Calculated properties

Q: What does GFN1-xTB (tight binding) give for Ti₃SnC₄ in P4̄3m, #215?
A: The lowest optical-branch frequency at the BZ center (negative for an imaginary mode) is 130.2 cm⁻¹.

Q: What does GGA-PBE give for a sheet of BP?
A: The lowest optical-branch frequency at the BZ center (negative for an imaginary mode) is 298.8 cm⁻¹.

Q: What does PBE+D3 give for elpasolite K₂NaAlF₆ ((111) biaxial strain, ε_∥ = +1.5%, ε_⊥ = 0)?
A: The strain energy per atom is 2.138 meV/atom and the mean in-plane stress σ_∥ (positive = tensile) is 1.526 GPa.

Q: What does GGA-PBE give for ZrWC₂ in P6̄m2, #187?
A: The ΔH_f is -0.43 eV per atom.

Task: estimate the r2SCAN+rVV10 result for TlI in F4̄3m, #216.
Answer: ΔH_f -0.70 eV per atom
Experiment gives TlI (II, Cmcm) a formation enthalpy of -124 kJ/mol (298 K).

Q: What does GGA-PBE give for Sn₃GeSi₂N₈ in C2, #5 (+1.6% strain applied along the [010] axis)?
A: The atomic volume is 12.7 Å³/atom.

Q: What does GGA-PBE give for ZrCrN₂ in P3̄m1, #164 (remark: not the ground state)?
A: The lowest optical-branch frequency at the BZ center (negative for an imaginary mode) is 163.3 cm⁻¹.

Task: estimate the PBE0@PBE result for tetragonal HfO₂.
Answer: calculated E_g 7.20 eV
In the lab, HfO2 (monoclinic, P21/c) shows a band gap of 6.0 eV (approximate).

Q: What does GGA-PBE give for Hf₂ZrTiO₈ in Cmm2, #35?
A: The calculated E_g is 2.48 eV.

Task: estimate the GGA-PBEsol result for DyNbO₄ in I4₁/amd, #141.
Answer: atomic volume 14.4 Å³/atom

Task: estimate the LDA+U result for Cs2NaBiF6 in Fm-3m.
Answer: calculated direct gap E_g,dir 5.217 eV

Q: What does PET-OMat-S+D3(BJ) (machine-learned potential) give for InGa₅P₆ in Cm, #8?
A: The atomic volume is 21.0 Å³/atom.

Task: estimate the SevenNet-0+D3(BJ) (machine-learned potential) result for HfSi₆C₇ in R3m, #160 (remark: without LO-TO splitting).
Answer: highest phonon wavenumber at q = 0 (without LO–TO splitting) 871 cm⁻¹

Task: estimate the PET-OMAD-S (machine-learned potential) result for LaGaSe₃ in Pm3̄m, #221.
Answer: Voigt–Reuss–Hill shear modulus 25.76 GPa, VRH Young's modulus 68.57 GPa, total-energy difference E − E_R3̄c 219.4 meV/atom, ν_VRH 0.331, polycrystalline longitudinal sound velocity 4.100 km/s and polycrystalline transverse sound velocity 2.061 km/s

Task: estimate the AM05 result for LaAlO₃ in Imma, #74 (sheared by +3.38% between the [100] and [010] axes).
Answer: strain energy per atom 4.948 meV/atom and shear component of the stress tensor 4.708 GPa

Q: What does GGA-PBEsol give for B1 ZrC?
A: The cell parameter a is 4.672 Å, the crystallographic density D_x is 6.725 g cm⁻³ and the average nearest-neighbor distance ⟨d_NN⟩ is 2.336 Å.
In experiments on it, a = 4.698 Å (face-centred cubic) and the density is 6.63 g/cm³ (NaCl type, theoretical density).

Q: What does LDA give for Si5C4Ge in Cm (+2.25% shear strain between [100] and [010])?
A: The density of states N(E) averaged over approximately E_F ± 0.2 eV is 0.110 states/eV per atom, the strain energy per atom is 1.584 meV/atom and the shear component of the stress tensor is 1.940 GPa.

Q: What does PBE+D3(BJ) give for TaW₃S₄Se₄ in P3m1, #156?
A: The ΔH_f is -0.79 eV per atom.

Q: What does PBE+D3(BJ) give for CuBiBr₂I₂ in P2/m, #10 (at 3 gigapascals)?
A: The hole conductivity effective mass (directional harmonic mean) is 0.799 m0.

Q: What does LDA give for a free-standing 2D crystal of BN (remark: without LO-TO splitting)?
A: The highest phonon wavenumber at q = 0 (without LO–TO splitting) is 1390 cm⁻¹.

Task: estimate the GGA-PBE result for HfSi₂C₃ in Imm2, #44.
Answer: calculated E_g 0.00 eV

Q: What does rev-vdW-DF2 give for WMo3Te8 in Pmm2 (remark: doubtful)?
A: The hole conductivity effective mass (directional harmonic mean) is 1.507 m0.

Task: estimate the GGA-PBEsol result for Ba₃ZrTi₂O₉ in Pmm2, #25 (-1.6% strain applied along the [010] axis).
Answer: cell parameter a 4.069 Å, b-axis length 11.83 Å, lattice parameter c 4.155 Å, crystallographic density D_x 6.167 g cm⁻³, average nearest-neighbor distance ⟨d_NN⟩ 2.107 Å and shortest Ti–neighbor distance in the first coordination shell 1.823 Å

Q: What does GGA-PBE give for a free-standing 2D crystal of ordered In₀.₅Ga₀.₅Se (remark: doubtful)?
A: The IP is 5.99 eV.